When Ca on Ga's site next to Zr on Ga's site in beta-Ga2O3 (space group C2/m) (charge +1, spin 1/2, on the Ga site with 6 O at a mean 2.00 Å and the Ga site with 6 O at a mean 2.00 Å, about C1 symmetry, nucleus: Ga with 4 O at 1.80 to 1.91 Å, 1.91 Å from the atom with the most spin) is calculated with HSE (remark: the isotropic part lacks core polarization), the principal ⁶⁹Ga hyperfine value (smallest in size) is -69.5 MHz, the principal ⁶⁹Ga hyperfine value (middle in size) is -74.0 MHz and the principal ⁶⁹Ga hyperfine value (largest in size) is -76.0 MHz.